formula  space group  system  theory  remark  result
monoclinic InGaZnO4  #10  vanadium atom occupying a Ga lattice site, with its cations ordered, net spin 1 μB at charge +1 and 2 μB at charge 0  HISS + one-dimensional multiphonon theory with HSE06 coupling  the carrier changes its orbital on the way; from an extrapolated curve; depends on where the coupling is taken; such values missed their lab check badly, and real capture can be far faster  direct multiphonon capture cross-section at 300 K (hole capture at charge 0) 4e-20 cm²
Al(CH3)2Br adsorbate on Al3Ta(110), Al-terminated  -  -  RPBE//rev-vdW-DF2  the same calculation in rev-vdW-DF2 missed its lab check  adsorption energy (negative if bound) -0.65 eV; formation energy (against Al(s), HBr(g), CH4(g) and H2(g)) -0.40 eV